Task: estimate the r2SCAN meta-GGA result for the Σ17 (334)/[1-10] symmetric tilt GB in B1-TiN (remark: not checked against measurements).
Answer: ideal fracture energy referenced to plain, relaxed crystal surfaces 4.35 J/m² and ideal work of cleavage of the bulk crystal on the GB planes 6.64 J/m²

Q: What does r2SCAN meta-GGA give for the Σ43 (761)[-111] symmetric tilt grain boundary in diamond-cubic Si (remark: not checked against measurements; may depend on the cell's size)?
A: The ideal fracture energy referenced to plain, relaxed crystal surfaces is 2.83 J/m².